Calculated properties

trigonal CsNiIrBr₆ [P312] was studied in r²SCAN+U+rVV10, where its 4p-projected electron count per Br site in the occupied bands equals 5.4 and its occupied Br 4p band center relative to the valence band maximum equals -2.69 eV. Within r²SCAN+rVV10, triclinic C₈H₂₄AsInSi₂ [P1̄] is found to have a 4s-projected electron count per As site in the occupied bands of 1.5, an occupied As 4s band center relative to the valence band maximum of -9.68 eV, a 4p-projected electron count per As site in the occupied bands of 3.8, an occupied As 4p band center relative to the valence band maximum of -1.49 eV, a 1s-projected electron count per H site in the occupied bands of 0.6 and an occupied H 1s band center relative to the valence band maximum of -4.76 eV.